| Crystal | Space group | Functional | Cohesive energy [eV per atom] |
|---|---|---|---|
| otavite (CdCO3) | R-3c | r²SCAN+rVV10 | 5.06 |